{"formula": "RhSi", "sg": "Pnma", "case": "interstitial Cl, most stable site, Cl taken from Cl2 gas", "xc": "RPBE on rescaled r²SCAN geometries", "remark": "not checked against measurements", "solution energy E_sol excluding zero-point energy [eV]": 5.11, "solution energy including r2SCAN zero-point energy [eV]": 5.15}
{"formula": "cubic yttria", "case": "Zr_Y–Ge_Y pair, lowest formation energy configuration for each q", "xc": "DD-r²SCAN", "remark": "not checked against measurements", "trace of the relaxation volume tensor for q = -2, EF at the VBM [Å³]": 4.9, "relaxation volume for q = -2, EF at the CBM [Å³]": -4.5, "min. slope of formation energy vs. (001) biaxial tensile strain across orientational variants of the defect, q = -2, EF = VBM [meV/%]": -114, "upper bound over defect orientations of the formation energy change per unit tensile biaxial strain in the (001) plane, charge -2, Fermi level at VBM [meV/%]": 0, "strain derivative of the defect formation energy for uniaxial stress along [110] (tensile strain positive), charge state -2, EF at the VBM, minimum over defect orientations [meV/%]": -56, "strain coefficient of the formation energy (tension positive) for uniaxial loading along [110] with free lateral relaxation, most positive over orientations, charge -2, Fermi level at EV [meV/%]": 56}